Simulation summary

W2Ti [I4/mmm] was studied in HSE06 (remark: doubtful: it includes the strain energy of another functional's geometry), where its formation energy equals 0.00 eV/atom. Germanium at the thallium position (GeTl) in Tl2PdF6 [Fm-3m] (site fraction 1/8) was studied in PBEsol, where its substitution energy equals 0.53 eV. Within r²SCAN+SOC, indium at the tin position (InSn) in Sn2Pt9Sc [P4/mmm] (site fraction 1/4) (remark: doubtful: it includes the strain energy of another functional's geometry) is found to have a substitution energy of -0.29 eV. Ag2Co4NbTi [P-4m2] was studied in r2SCAN (remark: doubtful), where its density of states within about 0.4 eV of the Fermi level equals 0.662 states/eV per atom, its spin polarisation near the Fermi level equals -21.14 % and its largest spin moment on one atom equals 1.301 μB. Within SevenNet-0+D3(BJ) (machine-learned potential), H2MgHgO2F2 [Pm] is found to have an elastic Debye temperature of 295.3 K. A neutral oxygen interstitial (O_i) in BiPtRaO6 [P312] (27-atom supercell, referenced to the pure elements) was studied in PBEsol, where its formation energy equals 2.66 eV. Within TASK, Sc6Sb3AsSe2 (010) [C2/m] (5.9 Å thin film) is found to have a work function of 3.33 eV. Ta4IrRuAl6 [P-3m1] was studied in MACE-MPA-0 (machine-learned potential), where its bulk modulus equals 187 GPa. double perovskite NbHoBa2O6 was studied in PBEsol, where its magnetic moment equals 0.40 μB/atom. Zn2Pt3La2 [P21/m] was studied in PBEsol, where its density of states within about 0.4 eV of the Fermi level equals 0.514 states/eV per atom. A (110) slab of InCu2Mg (around 11 angstroms thick, outermost copper swapped out for zinc) was studied in BEEF-vdW (remark: doubtful), where its density of states within about 0.2 eV of the Fermi level equals 0.314 states/eV per atom. Within HSE06, the (100) surface of Ir2Pt [I4/mmm] (5.5 Å film) is found to have a theoretical band gap of 0.00 eV. Within MS-PBEl, lead at the magnesium position (PbMg) (6-fold site) in Mg5Sr [P6/mmm] (Pb doping level: 3.33%) is found to have a density of states within about 0.4 eV of the Fermi level of 0.523 states/eV per atom. TiSn2O4 [P42/mbc] was studied in r2SCAN, where its formation energy equals -2.24 eV/atom. Ta2Nb4MoC7 [R-3m] was studied in MACE-MPA-0 (machine-learned potential), where its formation energy equals -0.47 eV/atom. A neutral Pd-on-Sb antisite in Ti8PdSi2Sb4 [C2] (30-atom cell, from the pure elements) was studied in PBEsol (remark: doubtful: it relaxed to a cell whose proportions differ from the given one's by over 8%), where its formation energy equals 1.56 eV. Sn4CuNiCa2 (010) [Amm2] (6.5 Å thin film) was studied in r2SCAN, where its work function equals 3.77 eV. Antimony at the cadmium position (SbCd) (site 5 of 5) in HgCd5Se5Te [Cm] (site fraction 1/15) was studied in HSE06, where its theoretical widest gap near the Fermi level equals 1.103 eV and its theoretical gap between filled and empty levels equals 0.000 eV. Within HISS+SOC, Nb3Ni5Sb5 [C2] is found to have a theoretical smallest direct gap of 1.067 eV and a hole mass (harmonic mean over directions) of 0.731 m_e. Ti substituting for Zr in ZrNi3Ge2 [P63/mmc] (1 in 6) was studied in PBEsol, where its substitution energy equals 0.90 eV. Within r2SCAN, silicon at the indium position (SiIn) in InAu5Ge [P4/mmm] (site fraction 1/4) is found to have a density of states within about 0.4 eV of the Fermi level of 0.302 states/eV per atom. Au2Mg4Ca (001) [P42/mnm] (11.1 Å thin film) was studied in PET-MAD-S 1.6 (machine-learned potential), where its surface energy equals 0.94 J/m2. D024 Pd3Zr was studied in r2SCAN, where its density of states within about 0.4 eV of the Fermi level equals 0.186 states/eV per atom. Ru6Ge2Si [P-62m] was studied in optPBE-vdW, where its density of states within about 0.4 eV of the Fermi level equals 1.261 states/eV per atom.